{"compound": "interstitial O near the interface of SiO₂ with Al₀.₂₅Ga₀.₇₅N of either polarity", "system": "0.3 Å into the amorphous SiO2 from interface 2, the N face, (000-1), of Al0.25Ga0.75N against SiO2, bonded to 1 Ga + 1 O + 1 Si at charge +2, bonded to 1 Ga + 1 Si at charge -2", "method": "r²SCAN", "remark": "one site in one model; shallow levels aren't counted; the defect moves or rebonds away from this site; its depth differs with its charge", "preferred charge state in the p-type limit (Fermi level at the Al₀.₂₅Ga₀.₇₅N VBM) [e]": 0.00, "q (E_F at Al₀.₂₅Ga₀.₇₅N CBM) [e]": -2}
{"compound": "a Ga dangling bond (backed by three N) with Mg in place of the Ga near the interface of Si3N4 on the polar faces of Al0.25Ga0.75N", "system": "0.6 Å into the Al0.25Ga0.75N from interface 1, the metal face, (0001), of Al0.25Ga0.75N against Si3N4", "method": "HISS", "remark": "one site in one model; shallow levels aren't counted; the defect moves or rebonds away from this site", "preferred charge state in the p-type limit (Fermi level at the Al₀.₂₅Ga₀.₇₅N VBM) [e]": 0.00, "q (E_F at Al₀.₂₅Ga₀.₇₅N CBM) [e]": -2}